rhombohedral In2MnMoO6 in R3 was studied in rSCAN, where its density of states within about 0.4 eV of the Fermi energy equals 0.286 states/eV per atom, its DOS spin polarization near EF equals 99.70 % and its maximum local spin moment equals 4.392 Bohr magnetons.
Within r2SCAN, a monoclinic CaLaAgTe3(010) slab in P21/m (6.5 Å film) is found to have an EA of 3.80 eV.
A neutral Au-on-In antisite (site 1 of 5) in Au3In5Sn in P3m1 (36-atom cell) was studied in r2SCAN, where its mean radial displacement of the defect's first coordination shell (positive outward) equals -0.041 Å and its displacement d_max of the most displaced host atom equals 0.129 Å.
Within TPSS, a free-standing 2D crystal of hexagonal LaFI2 in P63/mmc (2 layers) is found to have an ionization potential of 6.52 eV.